CH3NH2* fragmentation step giving CH3* + NH2* on an Ni(111) slab by rev-vdW-DF2 (remark: not checked against measurements) -> ΔE of reaction with adsorbates at infinite separation -0.03 eV
reaction MoCp2Cl2* + Al(CH3)3* → MoCp2Cl* + Al(CH3)3Cl* on Mo(110) by r²SCAN+rVV10//rev-vdW-DF2 (remark: this method puts whole depositions too far uphill; a pose with a barely broken bond is lower) -> ΔE of reaction with adsorbates at infinite separation -2.10 eV
amorphous HfO2 surface bearing 6.7 OH groups per nm², reaction O-H* + HfCp(OMe)3 → O-Hf(OMe)3* + CpH (HfCp(OMe)3 = (cyclopentadienyl)trimethoxohafnium), 1.19 nm² cell by rev-vdW-DF2//r²SCAN+rVV10 (remark: not checked against measurements; one patch of a glass that a learned potential made) -> reaction energy from the separated reactants to the adsorbed products -1.72 eV, reaction energy to the fully separated products, referenced to the separated reactants -1.36 eV, overall reaction energy, separated reactants to separated products (annealed surface) -1.52 eV, by-product desorption energy 0.36 eV
CH3 + O → CH2 + OH reaction with all species adsorbed on Cu(111) by optB88-vdW//rev-vdW-DF2 (remark: not checked against measurements) -> ΔE of reaction with adsorbates at infinite separation 0.25 eV
the reaction Rh(CH2CHCH2)2* + H* → Rh(CH2CHCH2)* + CH3CHCH2* on Rh(211) by rev-vdW-DF2 (remark: this method puts whole depositions too far uphill) -> ΔE of reaction with adsorbates at infinite separation -0.09 eV
OH- and NH-terminated β-Si3N4(0001) (6.0 OH/nm², 6.0 NH/nm²), reaction OH* + EtOH → OEt* + H2O (EtOH = ethanol), 1.50 nm² cell by optB88-vdW//r²SCAN+rVV10 (remark: not checked against measurements; the slab has a lower form) -> reaction energy from the separated reactants to the adsorbed products -0.67 eV, reaction energy to the fully separated products, referenced to the separated reactants -0.16 eV, by-product desorption energy 0.51 eV
H-covered Ge(110), reaction SnH4(g) + H* → SnH3* + H2(g) (exchange with a surface group; the two bonds swap partners) at a surface Ge atom, 1.36 nm² cell by HSE06-D3(BJ)//r²SCAN+rVV10 (remark: not checked against measurements; other bonds change too; the product isn't quite the equation's) -> reaction energy with both reactants and products at infinite separation 0.21 eV, reaction energy excluding product desorption (separated reactants to adsorbed products) 0.15 eV, product desorption energy 0.06 eV
amorphous HfAl2O5, reaction Hf-O + H2O → Hf-OH + H-O of one molecule with one Hf-O bond, mean over 3 typical bonds by r²SCAN on r²SCAN+rVV10 geometries (remark: the same calculation in r2SCAN+rVV10 missed its lab check on reaction energies; a learned potential made the glass; the search is unsure in glasses with a metal; many such bonds gave no path; at some sites the attacked bond doesn't fully break) -> energy of reaction from the separated gas molecule and glass, negative when energetically favored 0.30 eV
hydroxylated m-ZrO2(-111) slab carrying 4.5 bridging OH per nm², reaction O-H* + MoCp2H2 → O-MoH2(C5H5)* + CpH (MoCp2H2 = bis(cyclopentadienyl)dihydridomolybdenum), 1.33 nm² cell by HSE06-D3(BJ)//r²SCAN+rVV10 (remark: not checked against measurements) -> reaction energy from the separated reactants to the adsorbed products -0.21 eV, reaction energy to the fully separated products, referenced to the separated reactants -0.04 eV, by-product desorption energy 0.18 eV
reaction H2* + I* → HI* + H* on Al/Sc-terminated Al3Sc(111) by RPBE//rev-vdW-DF2 (remark: not checked against measurements) -> ΔE of reaction with adsorbates at infinite separation 1.16 eV
F transfer from Al(CH3CH(CH2)CH3)2F* to the Al/Rh-terminated RhAl(110) surface to give Al(CH3CH(CH2)CH3)2* and F* by rev-vdW-DF2 (remark: this method puts whole depositions too far uphill) -> ΔE of reaction with adsorbates at infinite separation 0.61 eV
dissociation of SiH3N(C(CH3)(NCH3))(CH3)* into SiH2N(C(CH3)(NCH3))(CH3)* and H* on Ru(10-15) by r²SCAN+rVV10//rev-vdW-DF2 (remark: not checked against measurements) -> ΔE of reaction with adsorbates at infinite separation -0.30 eV
bare W(110) surface, reaction [C4H12NSi]* + Mo(NtBu)2(NMe2)2 → NMe2* + [C4H12NSi]Mo(NtBu)2(NMe2)* (Mo(NtBu)2(NMe2)2 = bis(tert-butylimido)bis(dimethylamido)molybdenum) at a full inhibitor layer of bis(dimethylamino)dimethylsilane (bound by SiMe2(NMe2)2 → SiC4H12N* + C2H6N*; 1.3 per nm²), 1.48 nm² cell by r²SCAN+rVV10 (remark: not checked against measurements) -> reaction energy from the separated reactants to the adsorbed products 0.28 eV
CH3N(C)CH2CH2N(a) → CH3NCH2CH2N(a) + C(a), NiAl(110), Al/Ni termination by optB88-vdW//rev-vdW-DF2 (remark: not checked against measurements) -> ΔE of reaction with adsorbates at infinite separation 0.05 eV
amorphous SiO2 surface bearing 4.1 OH groups per nm², reaction O-H* + MoOCl4 → O-MoCl4(OH)*, 1.45 nm² cell by ωB97M-V//r²SCAN+rVV10 (remark: not checked against measurements; one patch of a glass that a learned potential made; the product is barely a minimum; the slab has a lower form) -> reaction energy from the separated reactants to the adsorbed products 0.25 eV
CHCHO(ads) → C2H2(ads) + O(ads) on the Ir(211) surface by r²SCAN+rVV10//rev-vdW-DF2 (remark: not checked against measurements) -> ΔE of reaction with adsorbates at infinite separation -0.82 eV
Si0.5Ge0.5(100)-(2×1), with one H on each dimer atom, etch step H(g) → H (on the site's neighbour Si), with none of the surface's bonds parted (the first reaction of H• near the Si-Si back bond of (*Si)2SiH2; once the site has reacted with 1 H2), at a site with one Si that starts bonded to Si at 2.35, Si at 2.36, Si at 2.39 and Ge at 2.41 Å, 1.22 nm² cell by HSE06-D3(BJ)//r²SCAN+rVV10 with a CCSD(T) cluster correction (remark: not checked against measurements; one random arrangement of the alloy) -> reaction energy from separated reactants to product -0.55 eV
Cu2O(100) with 5.6 bridging OH per nm² (a model of copper's native oxide), reaction O-H* + HfCpCl3 → O-HfCl3* + CpH (HfCpCl3 = trichloro(cyclopentadienyl)hafnium), 1.43 nm² cell by HSE06-D3(BJ)//r²SCAN+rVV10 (remark: not checked against measurements) -> reaction energy from the separated reactants to the adsorbed products -1.12 eV, reaction energy to the fully separated products, referenced to the separated reactants -0.88 eV, by-product desorption energy 0.23 eV
organosilicate glass (SiCOH) with CH3/Si = 1/3 (Si30C10O55H30 model), reaction Si-O + H2O → Si-OH + H-O of one molecule with one Si-O bond, at one 1.6 Å bond picked as typical, with the attacked Si bonded to 4 O, and the leaving O to 2 Si at an angle of 164° to the bond by rev-vdW-DF2 on r²SCAN+rVV10 geometries (remark: the same calculation in r2SCAN+rVV10 missed its lab check on reaction energies; the glass is a bond-switching model) -> energy of reaction from the separated gas molecule and glass, negative when energetically favored 0.43 eV
amorphous TiO2 with 4.1 OH per nm², reaction [C2H5O]* + MoO2Cl2 → Cl* + [C2H5O]MoO2Cl at a full inhibitor layer of ethanol (bound by EtOH + OH* → C2H5O* + H2O; 4.1 per nm²), 1.46 nm² cell by ωB97M-V//r²SCAN+rVV10 (remark: not checked against measurements; one patch of a glass that a learned potential made) -> reaction energy to the fully separated products, referenced to the separated reactants 0.05 eV
reaction cyclo[CH2CHCHCHCHCH]* → C6H6* + H* on Ru/Si-terminated CsCl-type RuSi(110) by optB88-vdW//rev-vdW-DF2 (remark: not checked against measurements) -> ΔE of reaction with adsorbates at infinite separation -0.03 eV
decomposition of *SiCl2SiCl3 to *SiCl3 and *SiCl2 over ScSi(010) terminated by both Sc and Si (lattice constants c < a < b) by RPBE//rev-vdW-DF2 (remark: not checked against measurements; a bond is so stretched that an adsorbate may be little more than its pieces; the program warned about an electronic state) -> ΔE of reaction with adsorbates at infinite separation -1.12 eV
elementary step SiCl2OCH3* + * → CH3O* + SiCl2* on Si-terminated NbSi2(10-12) by RPBE//rev-vdW-DF2 (remark: not checked against measurements) -> ΔE of reaction with adsorbates at infinite separation 0.16 eV
bare Co(0001) surface, reaction Zr(NMe2)4 → C8H23N4Zr* + H* (by C-H scission; Zr(NMe2)4 = tetrakis(dimethylamido)zirconium), 0.84 nm² cell by rev-vdW-DF2//r²SCAN+rVV10 (remark: not checked against measurements) -> reaction energy from the separated reactants to the adsorbed products, with the surface annealed -2.54 eV
reaction Ir(Cp)* → Ir(cyclo[CCHCHCHCH])* + H* on Si-terminated IrSi(011) (axes b < a < c) by optB88-vdW//rev-vdW-DF2 (remark: this method puts whole depositions too far uphill) -> ΔE of reaction with adsorbates at infinite separation 0.52 eV
BPSG with an atomic ratio B:P:Si = 3:2:14 (modeled as Si28B6P4O75), reaction P=O + H2O → P(OH)-OH of one molecule with one P=O bond, at one 1.45 Å bond picked for a low transition state, with the attacked P bonded to 4 O, and the double bond's O to 1 P by r²SCAN on r²SCAN+rVV10 geometries (remark: the same calculation in r2SCAN+rVV10 missed its lab check on reaction energies; the glass is a bond-switching model) -> energy of reaction from the separated gas molecule and glass, negative when energetically favored 0.48 eV
the reaction Mo(NH2)F5* → MoF5* + NH2* on Mo/N-terminated β-Mo2N(001) by optB88-vdW//rev-vdW-DF2 (remark: this method puts whole depositions too far uphill) -> ΔE of reaction with adsorbates at infinite separation -1.69 eV
SiN_ads → N_ads + Si_ads on Al3Ti(110), Al-terminated by optB88-vdW//rev-vdW-DF2 (remark: not checked against measurements) -> ΔE of reaction with adsorbates at infinite separation 0.03 eV
amorphous InGaZnO4 with 6.9 OH groups per square nanometer, reaction O-H* + O-Ta(NMe2)4* → (O)2Ta(NMe2)3* + HNMe2 (later ligand exchange; following O-H* + Ta(NMe2)5 → O-Ta(NMe2)4* + HNMe2; the grafted Ta is bonded to two O of the surface), 1.16 nm² cell by HSE06-D3(BJ)//r²SCAN+rVV10 (remark: not checked against measurements; one patch of a glass that a learned potential made) -> energy change of reaction, final state = separated products 1.48 eV, reaction energy ΔE before by-product desorption, products adsorbed 0.69 eV, product desorption energy 0.80 eV
MoO2Br2* + Si* -> MoO2Br* + SiBr* step on the Si-terminated Mo3Si(110) slab by RPBE//rev-vdW-DF2 (remark: this method puts whole depositions too far uphill) -> ΔE of reaction with adsorbates at infinite separation -0.28 eV
elementary step AlCl4* → AlCl3* + Cl* at the Al/Co-terminated (110) surface of CoAl by rev-vdW-DF2 (remark: this method puts whole depositions too far uphill; a bond is so stretched that an adsorbate may be little more than its pieces) -> ΔE of reaction with adsorbates at infinite separation 0.06 eV
Ta(C2H5)Cl4* + H* -> TaCl4* + C2H6* step on the Al-terminated Al3Ta(110) slab by optB88-vdW//rev-vdW-DF2 (remark: this method puts whole depositions too far uphill; the program warned about an electronic state) -> ΔE of reaction with adsorbates at infinite separation -1.41 eV